r²SCAN predicts that Li replacing Zr at the I2 fault, (0001) plane, in Zr in P6₃/mmc, #194 has a distance from Li to its nearest atom (on the site nearest the fault plane) of 3.201 Å, a distance from Li to its nearest atom (far from the fault) of 3.164 Å and a relaxation volume (far from the fault) of -5.9 Å³.
rev-vdW-DF2 predicts that Ti(CH₃)Cl₂(ads) on TiSi₂(021) (C49 structure, Si termination, a < c < b) (remark: the surface itself rearranges) has a shortest bond from adsorbate Ti to surface Si of 2.37 Å, a shortest bond from adsorbate Ti to surface Ti of 3.10 Å, a shortest bond from adsorbate C to surface Si of 1.95 Å, a shortest bond from adsorbate Cl to surface Ti of 2.59 Å, a Ti-C bond length within the adsorbate of 2.66 Å and a longest C-H bond length within the adsorbate of 1.11 Å.
GGA-PBEsol predicts that wurtzite-type Al₀.₇₅Sc₀.₂₅N with yttrium substituted on 12.5% of the cation sites (no applied stress, one quasirandom Al₃₀Sc₁₂Y₆N₄₈ supercell, single-domain homogeneous reversal by way of the h-BN-type structure) has a spontaneous polarization (half the charge switched along c) of 101.1 μC/cm².
DD-RSH-CAM (Thomas-Fermi range) predicts that non-crystalline Ga-Zn oxide with Ga and Zn in a 1:1 molar ratio (remark: a learned potential made the glass; this method's gaps are too wide, to judge by measurements; larger cells give narrower gaps) has a theoretical gap with tail states of 5.03 eV.
binary-encounter-Bethe (BEB) theory on Hartree-Fock orbitals with an ωB97M-V threshold gives gaseous SiF3(NH3) (name: amminetrifluorosilicon) (remark: not checked against measurements) an electron-impact ionization rate coefficient (Maxwellian electrons, kT = 2 eV) of 2.1e-16 m³/s, an electron-impact ionization rate coefficient (Maxwellian electrons, kT = 3 eV) of 1.2e-15 m³/s, an electron-impact ionization rate coefficient (Maxwellian electrons, kT = 5 eV) of 7.1e-15 m³/s and an electron-impact ionization rate coefficient (Maxwellian electrons, kT = 10 eV) of 4.1e-14 m³/s.
CCSD(T)//ωB97X-D3(BJ) predicts that the gas-phase ion-pair formation e⁻ + GeHMe → GeMe⁺ + H⁻ + e⁻ (remark: not checked against measurements) has a thermochemical threshold energy at 0 K of 9.20 eV.
LAK on r2SCAN geometries predicts that an O atom (bonded to 2 Ga and 1 Zn; 3.89 Å from the defect) at an O vacancy holding two H (charge +2; as one H on metal and a hydroxyl; the missing O was bonded to 1 In and 3 Zn; nearest metals Zn at 1.7 Å, Zn at 2.2 Å, Zn at 2.2 Å, In at 2.5 Å and Zn at 3.0 Å) in amorphous In-Ga-Zn-O (In:Ga:Zn = 2:1:3) (remark: such values missed their lab check; a learned potential made the glass) has a quadrupole coupling C_Q of ¹⁷O of 4.41 MHz.
scalar-relativistic PBE0 predicts that a free pair of neutral hydrogen and cesium atoms (lowest electronic state found, head-on collision, vs. center-of-mass energy) (remark: not checked against measurements) has a distance of closest approach (at 1 eV) of 1.587 Å, a distance of closest approach (at 3 eV) of 1.421 Å, a distance of closest approach (at 10 eV) of 1.138 Å, a distance of closest approach (at 30 eV) of 0.855 Å, a distance of closest approach (at 100 eV) of 0.580 Å and a distance of closest approach (at 300 eV) of 0.3729 Å.
DD-PBE0 gives oxygen vacancy in amorphous indium–gallium–zinc oxide (In:Ga:Zn atomic ratio 2:3:1) (model 3 (174 atoms/cell)) (remark: a learned potential made the glass; not checked against measurements) a long-range migration barrier from the deepest site (charge +2) of 1.54 eV.
transition-state theory on HSE06-D3(BJ)//r2SCAN+rVV10 predicts that the reaction Ru(tmm)(CO)3 → Ru(tmm)(CO)2* + CO (Ru(tmm)(CO)3 = tricarbonyl(trimethylenemethane)ruthenium) at a full inhibitor layer of acetic acid (bound by AcOH + OH* → C2H3O2* + H2O; 4.1 per nm²) on a-MoO₃ with 4.1 OH/nm² (Mo native oxide model) (1.46 nm² slab cell, gas phase at 10 Pa) (remark: not checked against measurements; a structure isn't fully relaxed; from a constrained structure, not a true saddle; one patch of a glass that a learned potential made; the reference layer relaxed to a lower form; with estimated vibrations) has a Arrhenius activation energy of the reaction from the adsorbed state (250 °C) of 1.67 eV, a log10 of the rate constant of the reaction from the adsorbed state in s⁻¹ (250 °C) of -2.6 and a log10 of the reverse rate constant in s⁻¹ (250 °C) of 8.2.
optB88-vdW//rev-vdW-DF2 predicts that the reaction Ir(EtCp)(cod)* → Ir(cyclo[CCH2CH2CHCHCH2CH2CH])(EtCp)* + H* on Ir(111) precovered with 1.2 (EtCp) per nm² (1.61 nm² cell, cod: 1,5-cyclooctadiene) (remark: the same calculation in rev-vdW-DF2 missed its lab check on clean surfaces' barriers; any barrier to entering the layer is left out) has an energy of the transition state relative to the gas-phase reactant of -0.85 eV.
transition-state theory on rev-vdW-DF2//r2SCAN+rVV10 predicts that the reaction Mo(cht)(CO)2* + H2 → Mo(cht)(CO)(H2)* + CO on amorphous Al2O3 with 7.2 OH per nm², carrying the product of Mo(cht)(CO)3 → Mo(cht)(CO)2* + CO (1.11 nm² slab cell, gas phase at 10 Pa) (remark: not checked against measurements; one patch of a glass that a learned potential made; the ligand could probably leave far faster unaided; the slab has a lower form) has a log10 of the net rate per site in s⁻¹, ignoring competing reactions (150 °C) of -16.5, a log10 of the net rate per site in s⁻¹, ignoring competing reactions (250 °C) of -12.3, a log10 of the net rate per site in s⁻¹, ignoring competing reactions (350 °C) of -9.5 and a log10 of the net rate per site in s⁻¹, ignoring competing reactions (450 °C) of -7.4.
harmonic transition-state theory on RPBE//rev-vdW-DF2 predicts that CCOH* → CCO* + H* on Ru(0001) has a log10 of the forward rate constant in s⁻¹ (200 °C) of 3.6, a log10 of the forward rate constant in s⁻¹ (300 °C) of 5.3, a log10 of the forward rate constant in s⁻¹ (400 °C) of 6.5 and a log10 of the backward rate constant in s⁻¹ (300 °C, per site at unit coverages) of -3.1.
PBE0-D3(BJ)//ωB97X-D3(BJ) gives the gas-phase dissociative ionization e⁻ + La(NH2)2 → La(NH2)⁺ + NH2 + 2 e⁻ (remark: not checked against measurements) a thermochemical threshold energy at 0 K of 9.04 eV.
optB88-vdW//r2SCAN+rVV10 gives the reaction Ru(EtCp)2 → C14H17Ru* + H* (by C-H scission; Ru(EtCp)2 = bis(ethylcyclopentadienyl)ruthenium) at a full inhibitor layer of trimethoxy(propyl)silane (bound by Si(nPr)(OMe)3 → SiC5H13O2* + CH2O* + ½ H2; 2.0 per nm²), less one molecule per cell, on bare W(110) (1.48 nm² cell) (remark: not checked against measurements; the reference layer relaxed to a lower form) a transition-state energy (relative to the separated reactants) of -1.26 eV, an activation barrier (from the adsorbed state) of 0.42 eV, a shift of the transition-state energy by the inhibitor (inhibited less uninhibited surface, each at its best site) of 1.86 eV and a reaction energy (from the separated reactants to the adsorbed products) of -2.14 eV.
ωB97M-V//ωB97X-D3(BJ) predicts that the gas-phase ion-pair dissociation e⁻ + AlH(NH₃) → Al(NH₃)⁺ + H⁻ + e⁻ (remark: not checked against measurements) has a thermochemical threshold energy at 0 K of 7.09 eV.
transition-state theory on r2SCAN+rVV10 (no better than guessing on published processes) gives the initial uptake of WF6 with no inhibitor on Mo(110) (clean) vs. a-SiO₂ (4.1 OH nm⁻²) (precursor pressure at the surface 10 Pa) (remark: this method missed its lab check on sticking probabilities; first steps on ideal surfaces, not a film's selectivity; one patch of a glass that a learned potential made; the slab has a lower form; this approach missed its lab check on selectivity; uptake on Mo(110) may be too high) a log10 of the uptake rate on Mo(110) over that on SiO2 (250 °C) of 4.8, a log10 of the uptake rate on Mo(110) over that on SiO2 (400 °C) of 4.9 and a log10 of the uptake rate on Mo(110) over that on SiO2 (550 °C) of 4.8.
r2SCAN-D4//ωB97X-D3(BJ) gives gaseous Co(O)H2 (name: dihydridooxocobalt) (remark: not checked against measurements; a species has a lower, rearranged form; the neutral has a lower form) a vertical ionization energy of 9.51 eV.
LDA predicts that an NbOI2-type monolayer of NbOCl2 (at +1% biaxial strain, uniform polarization reversal at fixed lattice) (remark: not checked against measurements) has a switching barrier of 13.61 meV per 8-atom cell.
CCSD(T)//ωB97X-D3(BJ) gives the gas-phase dissociative electron attachment e⁻ + Rh(SiH3)(CO)2 → Rh(CO)2 + SiH3⁻ (remark: not checked against measurements) a thermochemical threshold energy at 0 K of 1.63 eV.
PBEsol ΔSCF on HSE06 geometries gives a Zn atom (bonded to 4 O at 1.89 to 2.14 Å; 2.4 Å from the defect's centre; 6.8 Å into the amorphous InGaZnO4 from the interface) at an O vacancy (charge +2; 6.5 Å into the amorphous InGaZnO4 from the interface) in a stack of amorphous HfO2 on amorphous InGaZnO4 (remark: atoms' shifts narrowly missed their lab check; one small model of the interface) a core-level Zn 2p binding-energy shift (relative to the same atom without the defect) of 0.88 eV, an initial-state part of the Zn 2p shift (relative to the same atom without the defect) of 1.12 eV and a final-state (screening) part of the Zn 2p shift (relative to the same atom without the defect) of -0.24 eV.
GGA-PBEsol predicts that randomly placed Si vacancies in Ni2Si in Pnma (3.1 per 100 lattice sites, or 9% of the Si sites) has a typical distance from Si to the nearest Si of 3.08 Å, a typical distance from Si to the nearest Ni of 2.28 Å and a typical distance from Ni to the nearest Ni of 2.50 Å.
HSE06 on r2SCAN geometries (VASP) gives Ca solute atom at an Ga lattice site, coherent TB on (111), in GaP in F4̄3m, #216 (rotation-type twin, total supercell charge -1) (remark: not checked against measurements; uncertain by about 0.005 eV from the potential step across the fault) a segregation energy (on the site nearest the fault plane, negative if bound, from the side of the polar fault on which the guest's energy is lower) of -0.055 eV and a segregation energy (on the lowest site near the fault, negative if bound, from the side of the polar fault on which the guest's energy is lower) of -0.113 eV.
ωB97X-D3(BJ) gives gaseous PH(NH2)⁻ (singlet, anion of: amidohydridophosphorus) a Hirshfeld charge on the P atom of -0.62 e, a Hirshfeld charge on the lone H on the central P of -0.12 e and a Hirshfeld charge on the amido ligand of -0.26 e.